When interstitial O at the Σ5 (310)[001] symmetric tilt grain boundary in bcc Mo (one O atom per 0.31 nm² of boundary, pulled along its normal at 0 K with the lateral lattice held, 52-site bicrystal 5.2 Å across at its narrowest with boundaries 13 Å apart) is calculated with RPBE (remark: not checked against measurements; the boundary with O rearranged before its highest stress), the ideal tensile strength change vs. pristine GB is -14.6 %.